formula & space group & case & functional & remark & result & experiment \\
\hline
WAg2Ni & P4/mmm & - & HSE & - & calculated VBM–CBM gap 0.00 eV & - \\
Ga6Se5S & P3m1 & at 1.5 GPa & HISS & - & calculated VBM–CBM gap 2.01 eV & - \\
AuInTe$_{4}$ (gold indium telluride) & C2/m, No. 12 & - & r²SCAN & - & electronic density of states near the Fermi level (within about 0.2 eV) 0.362 states/eV per atom & - \\
MoAu$_{2}$Cu intermetallic & P4/mmm, No. 123 & - & GGA-PBEsol & without LO-TO splitting & highest phonon wavenumber at q = 0 (without LO–TO splitting) 202 cm^-1 & - \\
Ge$_{8}$SiC & Imm2, No. 44 & -1.2% isotropic strain within the (001) plane & PET-OMAD-S (machine-learned potential) & without LO-TO splitting & highest phonon wavenumber at q = 0 (without LO–TO splitting) 512 cm^-1 & - \\
TiMo2AlC2 & P63/mmc & - & LAK & - & electronic density of states near the Fermi level (within about 0.4 eV) 0.439 states/eV per atom & - \\
Ba2IrCu & R3m & -1.5% biaxial strain in the (0001) plane & GGA-PBEsol & without LO-TO splitting & highest phonon wavenumber at q = 0 (without LO–TO splitting) 214 cm^-1 & - \\
bismuth oxytelluride & I4/mmm, No. 139 & -0.8% isotropic strain within the (110) plane & HSE & - & calculated smallest direct gap 1.690 eV; strain-induced change in total energy 1.312 meV per atom; average in-plane stress (tensile positive) -1.337 GPa & - \\
Ti4AsSiN2 & P-6m2 & - & HSE12s+SOC & - & volume per atom 12.3 Å3/atom & - \\
BaCuBSe$_{3}$ & C2/m, No. 12 & - & GGA-PBEsol & doubtful & directionally averaged hole effective mass (harmonic mean) 0.490 m₀ & - \\
L12 zirconium trialuminide & - & constrained to the ZrPt$_{3}$ lattice & r²SCAN-L & - & calculated VBM–CBM gap 0.00 eV & unstrained ZrAl3 (tetragonal, I4/mmm): band gap = 0 eV (a metal, no gap) \\
alpha-oxygen & C2/m, No. 12 & under 4.5 GPa pressure & Hartree-Fock & - & maximum local spin moment 0.729 μB & - \\